Simulation summary

compound & case & method & remark & In 1s BE shift (initial state only) vs. mean In BE of the defect-free film [eV] & In 1s BE shift (initial state only, same atom, defective minus pristine) [eV] \\
\hline
amorphous In-Ga-Zn oxide (In:Ga:Zn = 10:1:1) & In atom (with a share of the trapped electrons; neighbours O at 2.08, 2.15, 2.16 and 2.20 Å; nearest metal In at 2.96 Å; 2.75 Å from the defect) at an O vacancy (charge 0; the missing O was bonded to 3 In; nearest metals In at 2.1 Å, In at 2.2 Å, In at 2.8 Å, In at 3.6 Å and In at 3.6 Å) & r2SCAN & not checked against measurements; a learned potential made the glass; it may ionize in a larger cell; includes a lasting rearrangement of the glass; with the core hole its sign may differ & 0.32 & 0.82 \\
In$_2$O$_3$ with an amorphous structure & In atom (bonded to 5 O and 1 H; to 6 O without the defect; 2.13 Å from the defect) at an O vacancy holding one H (charge +1; as H on metal; the missing O was bonded to 4 In; nearest metals In at 2.0 Å, In at 2.3 Å, In at 2.4 Å, In at 2.8 Å and In at 4.0 Å) & r2SCAN & not checked against measurements; a learned potential made the glass; without the cell's charged background, about 0.2 eV higher per unit of positive charge; with the core hole its sign may differ & 0.34 & 0.27 \\
amorphous In-Zn oxide (In:Zn = 2:1) & In atom (bonded to 5 O; to 6 O without the defect; 2.70 Å from the defect) at an O vacancy (charge +2; the missing O was bonded to 4 In; nearest metals In at 2.4 Å, In at 2.4 Å, In at 2.7 Å, In at 2.9 Å and Zn at 3.6 Å) & r2SCAN & not checked against measurements; a learned potential made the glass; without the cell's charged background, about 0.2 eV higher per unit of positive charge; with the core hole its sign may differ & 0.06 & 0.04 \\
amorphous ternary oxide containing indium and zinc in a mole ratio of 1 to 1 & In atom (bonded to 5 O; 2.90 Å from the defect) at interstitial H (charge -1; as a hydroxyl; nearest metals In at 2.6 Å, Zn at 2.6 Å, In at 2.6 Å, In at 2.9 Å and Zn at 2.9 Å) & r2SCAN & not checked against measurements; a learned potential made the glass; metals trap two of the electrons, and in HSE06 such forms are almost never as stable as charge +1; includes a lasting rearrangement of the glass; without the cell's charged background, about 0.2 eV higher per unit of positive charge; with the core hole its sign may differ & 0.03 & 0.17 \\
InGaZnO$_4$ with an amorphous structure & In atom (bonded to 6 O; to 5 O without the defect; 3.77 Å from the defect) at an O vacancy with one H 4.2 Å away (charge -1; as H on metal; the missing O was bonded to 2 In, 1 Ga and 1 Zn; the metals nearest to the vacant site are In at 1.6 Å, In at 2.0 Å, Zn at 2.2 Å, Ga at 3.3 Å and Ga at 3.4 Å) & r2SCAN & not checked against measurements; a learned potential made the glass; metals trap two of the electrons, and in HSE06 such forms are almost never as stable as charge +1; without the cell's charged background, about 0.2 eV higher per unit of positive charge; with the core hole its sign may differ & 0.05 & 0.09 \\
amorphous phase of In-Ga-Zn-O with 5:1:6 cation stoichiometry & In atom (bonded to 5 O; 2.85 Å from the defect) at interstitial H (charge +1; as a hydroxyl; nearest metals Ga at 2.6 Å, In at 2.7 Å, In at 2.8 Å, In at 2.9 Å and Zn at 3.3 Å) & r2SCAN & not checked against measurements; a learned potential made the glass; without the cell's charged background, about 0.2 eV higher per unit of positive charge; with the core hole its sign may differ & 0.50 & 0.39 \\
amorphous phase of In-Ga-Zn-O with 5:1:3 cation stoichiometry & In atom (bonded to 6 O; 3.89 Å from the defect) at an O vacancy holding one H (charge +1; as H on metal; the missing O was bonded to 2 In and 2 Zn; nearest metals Zn at 1.9 Å, Zn at 2.0 Å, In at 2.2 Å, In at 2.4 Å and Ga at 3.3 Å) & r2SCAN & not checked against measurements; a learned potential made the glass; without the cell's charged background, about 0.2 eV higher per unit of positive charge; with the core hole its sign may differ & -0.44 & -0.01 \\
amorphous ternary oxide containing indium and zinc in a mole ratio of 5 to 1 & In atom (bonded to 5 O and 1 H; to 5 O without the defect; 1.99 Å from the defect) at interstitial H (charge -1; as H on metal; nearest metals In at 1.9 Å, In at 2.0 Å, Zn at 2.7 Å, In at 3.2 Å and In at 3.4 Å) & r2SCAN & not checked against measurements; a learned potential made the glass; usually not the lowest form at this charge; without the cell's charged background, about 0.2 eV higher per unit of positive charge; with the core hole its sign may differ & -0.11 & -0.01 \\